Q: What does DFT-LDA give for Zn3Ga (Immm) (+2% biaxial strain in the (001) plane)?
A: The near-Fermi-level density of states (DOS, window half-width ≈ 0.2 eV) is 0.287 states/eV per atom and the average electron speed at the Fermi level is 12.92 10⁵ m/s.

Q: What does optB88-vdW give for Au2PdAg (F-43m) (on the lattice of Au2NiAg)?
A: The near-Fermi-level density of states (DOS, window half-width ≈ 0.2 eV) is 0.278 states/eV per atom and the average electron speed at the Fermi level is 9.749 10⁵ m/s.

Task: estimate the DFT (PBEsol) result for Ge5SiC2 (R3m) (-1% biaxial strain in the (0001) plane).
Answer: near-Fermi-level density of states (DOS, window half-width ≈ 0.2 eV) 0.141 states/eV per atom

Q: What does DFT-LDA give for SbVSe4 (P-6m2) (+2% biaxial strain in the (0001) plane)?
A: The near-Fermi-level density of states (DOS, window half-width ≈ 0.2 eV) is 0.546 states/eV per atom, the DOS spin polarization near EF is -26.51 % and the highest spin magnetic moment among all atomic sites is 1.090 μB.

Q: What does DFT-LDA give for Ag5AuIn2 (C222) (+1.6% uniaxial strain along [010]) (remark: doubtful: the k-mesh, or the interpolation on it, may be too coarse)?
A: The near-Fermi-level density of states (DOS, window half-width ≈ 0.2 eV) is 0.283 states/eV per atom.

Q: What does SCAN give for InBC (P63/mmc)?
A: The near-Fermi-level density of states (DOS, window half-width ≈ 0.2 eV) is 0.224 states/eV per atom.

Q: What does DFT (PBEsol) give for Mg3Ir (P63/mmc) (+3% biaxial strain in the (0001) plane)?
A: The near-Fermi-level density of states (DOS, window half-width ≈ 0.2 eV) is 0.359 states/eV per atom, the strain-induced change in total energy is 19.37 meV atom⁻¹ and the mean in-plane stress σ∥ (positive = tensile) is 5.304 GPa.

Task: estimate the r2SCAN meta-GGA result for SrScB4C4 (P4/m) (-1% uniaxial strain along [110]).
Answer: near-Fermi-level density of states (DOS, window half-width ≈ 0.2 eV) 0.098 states/eV per atom

Q: What does rev-vdW-DF2 give for PbGeCTe (R3m)?
A: The near-Fermi-level density of states (DOS, window half-width ≈ 0.2 eV) is 0.245 states/eV per atom.

Task: estimate the PW91 result for WMoN (R3m).
Answer: near-Fermi-level density of states (DOS, window half-width ≈ 0.2 eV) 0.566 states/eV per atom and average electron speed at the Fermi level 3.867 10⁵ m/s

In the lab, Pt (Fm-3m) shows a shear modulus of 61 GPa (fcc, commercial purity), a Young's modulus of 168 GPa (293 K), a C11 of 347 GPa (fcc) and a C12 of 251 GPa (cubic, single crystal, 298 K).
Q: What does SCAN give for Pt (Fm-3m)?
A: The near-Fermi-level density of states (DOS, window half-width ≈ 0.2 eV) is 1.628 states/eV per atom, the average electron speed at the Fermi level is 4.743 10⁵ m/s, the Voigt–Reuss–Hill shear modulus is 37.72 GPa, the VRH-averaged elastic modulus E is 108.5 GPa, the elastic constant C11 is 346.8 GPa and the elastic constant C12 is 268.8 GPa.

Task: estimate the DFT (PBE) result for Ni3AuCu2Sn2 (Pm) (+2.4% biaxial strain in the (001) plane).
Answer: near-Fermi-level density of states (DOS, window half-width ≈ 0.2 eV) 0.537 states/eV per atom

Task: estimate the PBE+D3(BJ) result for dimolybdenum nitride (R-3m).
Answer: near-Fermi-level density of states (DOS, window half-width ≈ 0.2 eV) 0.572 states/eV per atom and average electron speed at the Fermi level 4.058 10⁵ m/s

In experiments on unstrained Fe3Sn (D0_19, P63/mmc), the ordered moment is 2.27 μB (for Fe, 77 K).
Task: estimate the DFT (PBE) result for D019 Fe3Sn (P63/mmc) (-0.5% biaxial strain in the (0001) plane).
Answer: near-Fermi-level density of states (DOS, window half-width ≈ 0.2 eV) 0.636 states/eV per atom, DOS spin polarization near EF -4.76 %, highest spin magnetic moment among all atomic sites 2.328 μB, strain-induced change in total energy 0.440 meV atom⁻¹ and mean in-plane stress σ∥ (positive = tensile) -0.902 GPa

Task: estimate the PW91 result for NiTi2 (Fm-3m).
Answer: near-Fermi-level density of states (DOS, window half-width ≈ 0.2 eV) 1.766 states/eV per atom and average electron speed at the Fermi level 2.153 10⁵ m/s

Task: estimate the LAK result for Ag2In (Cm) (-2.4% biaxial strain in the (001) plane).
Answer: near-Fermi-level density of states (DOS, window half-width ≈ 0.2 eV) 0.265 states/eV per atom